Calculations on Sb-site H (H$_{Sb}$) in zincblende gallium(III) antimonide (neutral, H relaxed off the site, like an interstitial beside a vacancy, 1e20 defects/cm³) with PBEsol (partly with r2SCAN force constants) + T-matrix and Boltzmann transport (remark: the same calculation in r2SCAN missed its lab check; from a small supercell, whose images affect the defect strongly; the host's gap nearly or wholly closes in this functional; rough, as an atom is too loosely held to be harmonic) yield a lattice thermal conductivity (LTC) at T = 200 K of 8.68 W/m·K, a lattice thermal conductivity (LTC) at T = 400 K of 5.83 W/m·K and a lattice thermal conductivity (LTC) at T = 600 K of 4.46 W/m·K. Calculations on Mg on Sn's site in rutile SnO2 (P42/mnm) (charge -1, 1 unpaired electron, no free-carrier scattering, 1e20 defects/cm³, averaged over directions) with PBEsol (partly with r2SCAN force constants) + T-matrix and Boltzmann transport (remark: the same calculation in r2SCAN missed its lab check on dopants that give free carriers; the defect's scattering is probably a little low; leaves out scattering by the defect's spin or reorientation; the change in the bonds probably reaches beyond the atoms calculated; sensitive to a small gap between the defect's levels) yield a lattice thermal conductivity (LTC) at T = 200 K of 38.5 W/m·K, a lattice thermal conductivity (LTC) at T = 400 K of 20.6 W/m·K and a lattice thermal conductivity (LTC) at T = 600 K of 14.1 W/m·K.